DFT results

ωB97M-V/SMD//B3LYP-D4 gives the fifth transition state in the aqueous cleavage of the Zr-O bond of Zr(OH)3-OZr(OH)3 (a cluster model of ZrO2) by two HF (3 further explicit waters, etchant at 1 mol/L, its parts already together, a path on which the metal first binds the new group; at this point: Zr-O breaks) a Wiberg bond order between the central Zr and the leaving O of 0.06, an intrinsic atomic orbital (IAO) charge on the Zr center of 1.85 e and a partial charge on the leaving oxygen from intrinsic atomic orbital analysis of -0.70 e. ωB97M-V/SMD//B3LYP-D4 predicts that the fourth transition state in the aqueous cleavage of the Zr-O bond of Zr(OH)3-OZr(OH)3 (a cluster model of ZrO2) by H3PO4 (1 further explicit water, etchant at 1 mol/L, a path on which the metal first binds the new group; at this point: Zr-O breaks) has a Wiberg bond order between the central Zr and the leaving O of 0.06, an intrinsic atomic orbital (IAO) charge on the Zr center of 1.81 e and a partial charge on the leaving oxygen from intrinsic atomic orbital analysis of -0.82 e. ωB97M-V/SMD//B3LYP-D4 gives the second saddle point along the reaction path for Zr–O bond rupture by HF in water-solvated Zr(OH)3-OZr(OH)3 (cluster model for ZrO2) (2 further explicit waters, etchant at 1 mol/L, a path on which the metal first binds the new group; at this point: H transfer) a Wiberg bond order between the central Zr and the leaving O of 0.47, an intrinsic atomic orbital (IAO) charge on the Zr center of 1.79 e and a partial charge on the leaving oxygen from intrinsic atomic orbital analysis of -0.86 e.